Task: estimate the GGA-PBE result for In substituting for Ir (site 1 of 2) in RuIr3O8 (Cmmm) (1 in 6).
Answer: density of states within about 0.4 eV of the Fermi energy 0.524 states/eV per atom

Q: What does r²SCAN give for Zn(Si) (next to 2 Si, 2 Ti and 3 Zr) in monoclinic Zr₂TiPtSi₄ (Pm, no. 6) (25% Zn doping)?
A: The density of states within about 0.4 eV of the Fermi energy is 0.419 states/eV per atom.

Q: What does LDA (VWN) give for Al substituting for Ga in A15 Nb3Ga (Pm-3n) (25% Al)?
A: The density of states within about 0.4 eV of the Fermi energy is 1.284 states/eV per atom.

Q: What does rSCAN give for cubic FeMo (Pm3̄m, no. 221)?
A: The density of states within about 0.4 eV of the Fermi energy is 0.768 states/eV per atom, the spin polarisation in the vicinity of the Fermi level is 26.76 % and the largest on-site spin moment is 2.543 μ_B.

Task: estimate the GGA-PBE result for Oᵢ⁰ in trigonal TiCoSi (P31m, no. 157) (27-atom supercell).
Answer: density of states within about 0.4 eV of the Fermi energy 0.685 states/eV per atom

Q: What does r²SCAN give for trigonal ordered Sn₀.₂₅Ge₀.₇₅ (P3m1, no. 156)?
A: The density of states within about 0.4 eV of the Fermi energy is 0.072 states/eV per atom.

Task: estimate the GGA-PBEsol result for triclinic ordered Si₀.₃₇₅Ge₀.₆₂₅ (P1, no. 1).
Answer: density of states within about 0.4 eV of the Fermi energy 0.167 states/eV per atom

Task: estimate the LAK result for HfTiW4 (F-43m).
Answer: density of states within about 0.4 eV of the Fermi energy 0.395 states/eV per atom

Q: What does r2SCAN+rVV10 give for hexagonal Fe₇Ru (P6̄m2, no. 187) (remark: doubtful: the cells may be in different spin or electronic states, so their differences needn't come from the stated change)?
A: The density of states within about 0.4 eV of the Fermi energy is 1.203 states/eV per atom.

Q: What does LDA give for monoclinic WReS₄ (C2/m, no. 12)?
A: The density of states within about 0.4 eV of the Fermi energy is 0.428 states/eV per atom.

Task: estimate the GGA-PBE result for MnP-type PdGe (Pnma).
Answer: density of states within about 0.4 eV of the Fermi energy 0.298 states/eV per atom

Task: estimate the GGA-PBEsol result for fcc iridium.
Answer: density of states within about 0.4 eV of the Fermi energy 0.863 states/eV per atom

Q: What does optB88-vdW give for N(C) (site 1 of 3) in rhombohedral HfTa₄C₅ (tetratantalum hafnium pentacarbide) (R3̄m, no. 166) (20% N doping)?
A: The density of states within about 0.4 eV of the Fermi energy is 0.282 states/eV per atom.

Q: What does GGA-PBEsol give for V(Sn)⁰ in trigonal ordered Sn₀.₁₂₅Ge₀.₆₂₅Si₀.₂₅ (P3m1, no. 156) (32-atom supercell)?
A: The density of states within about 0.4 eV of the Fermi energy is 0.242 states/eV per atom.

Q: What does TPSS give for Pb(Al) (next to 2 Ag and 10 Al) in monoclinic AgAl₆ (C2/m, no. 12) (16.7% Pb doping)?
A: The density of states within about 0.4 eV of the Fermi energy is 0.393 states/eV per atom.

Task: estimate the GGA-PBEsol result for an atomically thin sheet of Ta₃Br₈ (remark: doubtful: the average over energy may be far from the value at the Fermi level itself, and can even change the other way).
Answer: density of states within about 0.4 eV of the Fermi energy 0.255 states/eV per atom

Q: What does GGA-PBEsol give for Ti(Ta) (site 1 of 2) in trigonal TaSiC₂ (P3m1, no. 156) (biaxially strained by +1.5% in the ordered crystal's own (0001) plane, 1 out of 8)?
A: The density of states within about 0.4 eV of the Fermi energy is 0.242 states/eV per atom.

Q: What does GGA-PBE give for Pt(Ir) in hexagonal LiIr (P6̄m2, no. 187) (sublattice concentration 1/18)?
A: The density of states within about 0.4 eV of the Fermi energy is 0.591 states/eV per atom.

Q: What does GGA-PBE give for N(O) in tetragonal CuO (copper monoxide) (P4₂/mmc, no. 131) (6.25% N doping)?
A: The density of states within about 0.4 eV of the Fermi energy is 0.552 states/eV per atom.

Task: estimate the GGA-PBEsol result for cubic Li₂AuCd (Fm3̄m, no. 225).
Answer: density of states within about 0.4 eV of the Fermi energy 0.292 states/eV per atom

Q: What does r²SCAN give for hexagonal EuAg₅ (P6/mmm, no. 191) (remark: doubtful)?
A: The density of states within about 0.4 eV of the Fermi energy is 1.005 states/eV per atom and the spin polarisation in the vicinity of the Fermi level is 60.65 %.

Task: estimate the r²SCAN result for rock-salt ZrC (Fm-3m).
Answer: density of states within about 0.4 eV of the Fermi energy 0.140 states/eV per atom, shear modulus (VRH average) 171.3 GPa, aggregate Young's modulus Y (VRH) 411.9 GPa, C11 471.0 GPa, C12 110.7 GPa and C44 165.6 GPa
In experiments on ZrC (Fm-3m), the shear modulus is 168 GPa (average shear modulus), the Young's modulus is 414 GPa (cubic), the C11 is 472 GPa (cubic, single crystal, 298 K), the C12 is 98.7 GPa (rock salt, single crystal) and the C44 is 159.3 GPa (single crystal, 298 K, carbon-deficient, ZrC0.89 to ZrC0.94).

Task: estimate the r²SCAN result for orthorhombic Ti₂MoReS₈ (Pmm2, no. 25).
Answer: density of states within about 0.4 eV of the Fermi energy 0.380 states/eV per atom

Q: What does GGA-PBEsol give for Ni(Ru) in tetragonal TaRuCo₂ (P4/mmm, no. 123) (sublattice concentration 1/8)?
A: The density of states within about 0.4 eV of the Fermi energy is 1.043 states/eV per atom.

Q: What does r²SCAN give for Ti2CN (Cmmm)?
A: The density of states within about 0.4 eV of the Fermi energy is 0.294 states/eV per atom.

Task: estimate the LAK result for Sc(Y) in C14 YOs₂ (25% Sc doping).
Answer: density of states within about 0.4 eV of the Fermi energy 0.841 states/eV per atom

Q: What does GFN1-xTB (tight binding) give for monoclinic SnSi₄CGe₄ (Cm, no. 8)?
A: The density of states within about 0.4 eV of the Fermi energy is 0.113 states/eV per atom.

Q: What does PBE+D3(BJ) give for V(Nb)⁰ (next to 6 Br) in hexagonal NbPBr (P6̄m2, no. 187) (-0.75% biaxial strain in the (0001) plane, 24-atom supercell)?
A: The density of states within about 0.4 eV of the Fermi energy is 0.607 states/eV per atom.

Task: estimate the GGA-PBEsol result for monoclinic Sn₂Pb₂SiGe₅ (C2, no. 5).
Answer: density of states within about 0.4 eV of the Fermi energy 0.101 states/eV per atom and energy of mixing ΔE_mix (reference states: Sn₂Si₃Ge₅ and Sn₂Pb₃Ge₅, both in space group C2) 8.276 meV/atom

Q: What does GGA-PBEsol give for F(O) (site 4 of 4) in monoclinic HfWO₄ (Pc, no. 7) (sublattice concentration 1/16)?
A: The density of states within about 0.4 eV of the Fermi energy is 0.349 states/eV per atom.

Q: What does r²SCAN give for Al(In) in L21 LuAu₂In (12.5% Al doping)?
A: The density of states within about 0.4 eV of the Fermi energy is 0.340 states/eV per atom.

Task: estimate the r²SCAN result for V(N)⁰ in rhombohedral HfNbCN (R3m, no. 160) (28-atom supercell).
Answer: density of states within about 0.4 eV of the Fermi energy 0.339 states/eV per atom